DFT results

With optB88-vdW//r²SCAN+rVV10, we obtain for acetylacetone (enol) adsorbed on methylated amorphous SiO2 as a model for SiOCH, with 2.8 Si–CH3 nm⁻² and 1.4 OH nm⁻² (slab cell with a surface area of 1.45 nm²) (remark: not checked against measurements; one patch of a glass that a learned potential made; the slab may have a lower form) a molecular ΔE_ads (negative for binding) of -1.01 eV.
With rev-vdW-DF2//r²SCAN+rVV10, we obtain for Mo(CO)6 adsorbed on a full inhibitor layer of HCOOH (bound by HCOOH → CHO2* + ½ H2; 7.2 per nm²) on bare (110) face of molybdenum (slab cell with a surface area of 1.54 nm²) (remark: not checked against measurements) a molecular ΔE_ads (negative for binding) of -0.30 eV.
With optB88-vdW//r²SCAN+rVV10, we obtain for HfCl4 adsorbed on a full inhibitor layer of 1-hexyne (bound by BuCCH → C6H9* + ½ H2; 5.4 per nm²), less one molecule per cell, on bare W(110) (1.48 nm² cell) (remark: not checked against measurements) a molecular ΔE_ads (negative for binding) of -0.50 eV.
Calculations on methanethiol adsorbed on amorphous HfO2 with 6.7 OH per nm² (1.19 nm² cell) with r²SCAN+rVV10 (remark: not checked against measurements; one patch of a glass that a learned potential made) yield a molecular ΔE_ads (negative for binding) of -0.86 eV.
Calculations on HfCl4 adsorbed on a full inhibitor layer of C6H6 (bound by C6H6 → C6H6*; 2.5 per nm²), less one molecule per cell, on bare (0001) face of ruthenium (slab cell with a surface area of 1.57 nm²) with rev-vdW-DF2//r²SCAN+rVV10 (remark: not checked against measurements; the inhibitors move aside, over an unknown barrier) yield a molecular ΔE_ads (negative for binding) of -2.31 eV.
With r²SCAN+rVV10, we obtain for H2 adsorbed on a full inhibitor layer of acetic acid (bound by AcOH + NH2* → C2H3O2* + NH3; 4.3 per nm²) on a-Si3N4 surface bearing 4.3 NH2 groups and 4.3 NH groups per nm² (slab cell with a surface area of 1.16 nm²) (remark: this method missed its lab check on layers' densities and losses; one patch of a glass that a learned potential made; the slab has a lower form) a molecular ΔE_ads (negative for binding) of -0.09 eV.
Calculations on H2O adsorbed on a full inhibitor layer of butylphosphonic acid (bound by BuPO3H2 + OH* → PC4H10O3* + H2O; 5.6 per nm²) on native copper oxide modeled as Cu2O(100) with 5.6 bridging OH nm⁻² (slab cell with a surface area of 1.43 nm²) with HSE06-D3(BJ)//r²SCAN+rVV10 (remark: r2SCAN+rVV10 missed its lab check on layers' densities and losses) yield a molecular ΔE_ads (negative for binding) of -0.13 eV.
Calculations on H2 adsorbed on a full inhibitor layer of pyrrole (bound by pyrrole + OH* → C4H4N* + H2O; 2.7 per nm²) on a-Al2O3 slab with 7.2 surface OH per nm² (slab cell with a surface area of 1.11 nm²) with ωB97M-V//r²SCAN+rVV10 (remark: r2SCAN+rVV10 missed its lab check on layers' densities and losses; one patch of a glass that a learned potential made; the slab has a lower form) yield a molecular ΔE_ads (negative for binding) of -0.15 eV.
With optB88-vdW//r²SCAN+rVV10, we obtain for HfCl4 adsorbed on a full inhibitor layer of 2,2,6,6-tetramethyl-3,5-heptanedione (enol) (bound by Hthd → C11H19O2* + ½ H2; 1.3 per nm²), less one molecule per cell, on bare (111) face of copper (slab cell with a surface area of 1.48 nm²) (remark: not checked against measurements) a molecular ΔE_ads (negative for binding) of -1.18 eV.
Calculations on Mo(C6H6)2 adsorbed on bare (111) face of platinum (slab cell with a surface area of 1.07 nm²) with r²SCAN+rVV10 (remark: crowded by its periodic images; its electronic state is in doubt; the adsorbed molecule has a nearly broken bond) yield a molecular ΔE_ads (negative for binding) of -3.70 eV.
With ωB97M-V//r²SCAN+rVV10, we obtain for tricarbonyl(trimethylenemethane)ruthenium adsorbed on Si0.5Ge0.5(100)-2×1 surface with one hydrogen atom bonded to each end of every dimer (slab cell with a surface area of 1.22 nm²) (remark: not checked against measurements; one random arrangement of the alloy) a molecular ΔE_ads (negative for binding) of -0.52 eV.
With optB88-vdW//r²SCAN+rVV10, we obtain for tetrakis(dimethylamido)hafnium adsorbed on a full inhibitor layer of aniline (bound by aniline + OH* → C6H6N* + H2O; 3.9 per nm²) on a-Ta2O5 slab with 4.7 surface OH per nm² (slab cell with a surface area of 1.27 nm²) (remark: not checked against measurements; one patch of a glass that a learned potential made; the slab has a lower form) a molecular ΔE_ads (negative for binding) of -1.00 eV.
Calculations on (dimethylamino)trimethylsilane adsorbed on F/TiN(111) (1 ML, adsorbed at the next-layer N sites) (slab cell with a surface area of 0.93 nm²) with rev-vdW-DF2//r²SCAN+rVV10 (remark: not checked against measurements) yield a molecular ΔE_ads (negative for binding) of -0.42 eV.
With HSE06-D3(BJ)//r²SCAN+rVV10, we obtain for TiCl4 adsorbed on a full inhibitor layer of aniline (bound by aniline + OH* → C6H6N* + H2O; 2.7 per nm²), less one molecule per cell, on amorphous TiO2 with 4.1 OH per nm² (1.46 nm² cell) (remark: not checked against measurements; one patch of a glass that a learned potential made) a molecular ΔE_ads (negative for binding) of -2.31 eV.